[r2SCAN+rVV10 on rescaled r2SCAN geometries] hexagonal TaB₂ (P6/mmm), Cl trapped at a vacancy of Ta (remark: not checked against measurements; the real crystal is probably full of vacancies, unlike this ideal one; the small cell strains the interstitial, raising its energy): base-10 logarithm of the number of vacancies per host atom needed to bind half of the chlorine atoms at 100 °C = -62.0, base-10 logarithm of the number of vacancies per host atom needed to bind half of the chlorine atoms at 400 °C = -34.9, base-10 logarithm of the number of vacancies per host atom needed to bind half of the chlorine atoms at 800 °C = -22.4
[r2SCAN+rVV10 on rescaled r2SCAN geometries] orthorhombic TiSi₂ (Cmcm), Cl trapped at a vacancy of Ti (remark: not checked against measurements): base-10 logarithm of the number of vacancies per host atom needed to bind half of the chlorine atoms at 100 °C = -41.4, base-10 logarithm of the number of vacancies per host atom needed to bind half of the chlorine atoms at 400 °C = -23.4, base-10 logarithm of the number of vacancies per host atom needed to bind half of the chlorine atoms at 800 °C = -15.1
[r2SCAN+rVV10 on rescaled r2SCAN geometries] Ni3Si (Pm-3m), Cl trapped at a vacancy of Si (remark: not checked against measurements; the small cell strains the interstitial, raising its energy): base-10 logarithm of the number of vacancies per host atom needed to bind half of the chlorine atoms at 100 °C = -80.9, base-10 logarithm of the number of vacancies per host atom needed to bind half of the chlorine atoms at 400 °C = -44.9, base-10 logarithm of the number of vacancies per host atom needed to bind half of the chlorine atoms at 800 °C = -28.2
[r²SCAN] orthorhombic RhSi (Pnma), Cl trapped at a vacancy of Rh (remark: not checked against measurements): base-10 logarithm of the number of vacancies per host atom needed to bind half of the chlorine atoms at 100 °C = -51.2, base-10 logarithm of the number of vacancies per host atom needed to bind half of the chlorine atoms at 400 °C = -28.4, base-10 logarithm of the number of vacancies per host atom needed to bind half of the chlorine atoms at 800 °C = -17.8